DFT results

With DFT-r2SCAN, we obtain for Fe$_2$RhAu in Pmmm a states at Fermi level with spin-orbit coupling of 0.76 per eV per atom.

Calculations on Rb2MnO3 in Cmcm with r2SCAN+U shifted to the HSE06 gap yield an onset of direct absorption at 1 per μm of 3.18 eV, a calculated onset above band gap of 0.39 eV, an onset of direct absorption at 10 per μm of 3.85 eV, a direct absorption at 589 nm of 0.00 per μm and an efficiency of an ideal solar cell 0.5 μm thick by direct absorption of 2.1 %.